Computed values

| formula | case | method | remark | result |
|---|---|---|---|---|
| (11̄00) GaN capped with SiO₂ | N vacancy (charge -1; 4.4 Å into the GaN from the interface; nearest its centre are Ga at 1.8 Å, Ga at 1.8 Å and Ga at 1.8 Å) in a stack | PBEsol on HSE06 geometries | atoms' shifts narrowly missed their lab check; one small model of the interface | defect-induced initial-state N 1s binding-energy shift for one atom 3.2 Å from the defect center (lower-valued of 2 site types at that distance) -0.59 eV; initial-state N 1s BE shift due to the defect for the atom with the higher of 2 distinct values 3.2 Å from its center -0.48 eV; initial-state shift in the 2p binding energy of one gallium atom caused by the defect centered 3.2 Å away -0.46 eV; initial-state contribution to the defect-induced N 1s binding-energy shift ΔEB, averaged over 4 atoms at a distance of 3.3 Å from the defect center -0.56 eV; initial-state shift in the 1s binding energy of one nitrogen atom caused by the defect centered 3.4 Å away -0.69 eV |
| Ge(100)-(2×1) with 0.5 ML OH and 0.5 ML H (one of each on every dimer, OH all on one side of the row) | band of the Hf-O stretch of OH bonded to Ge and Hf (mixed with the antisymmetric Hf-Cl stretch of Cl bonded to Hf; one mode per cell) at the reacting site after the step O-H* + HfCl4 → O-HfCl3* + HCl, A_cell = 1.3 nm² | r²SCAN+rVV10 | the product may have lower forms | mean length of the bonds involved in the stretch 2.210 Å; Cartesian IFC between the bonded atoms in the bond direction 4.4 eV/Å²; relative contribution of the named vibration to the band 57 % |
| non-crystalline Al₂O₃ with 7.2 F atoms per square nanometre | ligand transfer F* + SiBr4 → Br* + SiFBr3, which hands Br to a top Al atom (originally bonded to 2 O and 2 F), A = 1.11 nm² per surface cell | RPBE//r²SCAN+rVV10 | r2SCAN+rVV10 missed its lab check on barriers; one patch of a glass that a learned potential made; the surface is metastable, as it has a lower form | intrinsic barrier from the adsorbed state 0.71 eV; saddle-point energy relative to the separated reactants 0.90 eV; activation energy of the reverse reaction, measured from the adsorbed products 0.79 eV; overall barrier including desorption (largest rise from any state to a later one) 0.90 eV |
| SiO₂/Si₀.₅Ge₀.₅(001) strained to Si | Si dangling bond (backed by two Si and one Ge, a centre of the Pb family) near the interface, 0.9 Å into the Si0.5Ge0.5 from interface 1, total charge 0, reaction: Si-H + HF → Si-F + H2 | HISS | one path at one site in one model; the products have a lower arrangement; not checked against measurements | final-state energy relative to the isolated neutral passivated site and gas-phase HF -0.58 eV |
| α-quartz SiO₂ | defect pair of a sodium interstitial defect and a germanium substitutional on silicon, M_tot = 0 μ_B at q = +1, M_tot = 1 μ_B at q = 0, metastable state at q = 0 | HSE06 | one charge is never the lowest (negative U); the carrier changes its orbital on the way; such barriers missed their lab check, and real ones can be far lower | classical thermal barrier for hole capture from the 1D configuration-coordinate model, starting charge state 0 2.02 eV |
| HCOOH(ads) → HCOO(ads) + H(ads) on Ru(0001) at a CO precoverage of 5.9 nm⁻² | lateral cell area: 1.02 nm² | harmonic transition-state theory on rev-vdW-DF2 | this method missed its lab check on clean surfaces' barriers; any barrier to entering the layer is left out | common logarithm of the reaction probability per surface collision from the gas phase at 300 °C, layer blocking not included 0.0 |
| β-Si₃N₄(0001) (NH₂: 6.0/nm², NH: 6.0/nm²) | reaction N-SiMe(NMe2)2* + NH3 → N-SiMe(NH2)(NMe2)* + HNMe2 (co-reactant's ligand exchange; following N-H* + SiMe(NMe2)3 → N-SiMe(NMe2)2* + HNMe2; the grafted Si is bonded to one NH of the surface), lateral cell size 1.50 nm² | r²SCAN+rVV10 | - | highest occupied level of the slab relative to the vacuum level before the reaction -4.43 eV; vacuum-referenced LUMO level of the slab prior to the reaction -0.63 eV; change in the supercell dipole moment along the outward surface normal from the pre-reaction surface to the TS 0.02 e Å |
| bare monoclinic HfO2(-111) | Si atom (bonded to 4 H, and to O of the surface) of intact adsorbed SiH4, coverage 0.76 per nm² | PBEsol ΔSCF on r²SCAN+rVV10 geometries | its lab check passed, but had no case like this; at best metastable, as a reacted form is lower | binding energy Eb of the silicon 2p3/2 level with respect to the vacuum level of the surface without adsorbates (calibrated to one measured line) 105.68 eV |